{"formula": "Ge dangling bond backed by two Si and one Ge near the interface of SiO2 on relaxed Si0.5Ge0.5(001)", "case": "0.5 Å into the Si0.5Ge0.5 from interface 2, total charge +1, reaction: Ge-H + H on an anion → bare Ge + H2", "xc": "r2SCAN", "remark": "one path at one site in one model; the same calculation in HSE06 missed its lab check", "E_initial w.r.t. isolated dangling bond (q = 0) + H2(g) + hole at the Si0.5Ge0.5 VB edge [eV]": 0.43, "saddle-point energy referenced to the lone neutral dangling bond, a free H2 molecule and a hole at the Si0.5Ge0.5 VBM [eV]": 0.94, "FS energy vs. bare neutral DB, H2(g) and a hole at the Si0.5Ge0.5 VB edge [eV]": 0.67}